## CsSmTe<sub>2</sub> [P6<sub>3</sub>/mmc]
r2SCAN+rVV10 results
density: 5.55 g/cm³
energy above competing phases: -85 meV/atom

## BaHg<sub>2</sub>Tl [Fm-3m], NSP calculation
r²SCAN results
density: 10.18 g/cm³
cohesive energy: 1.72 eV/atom
states at Fermi level: 0.559 per eV per atom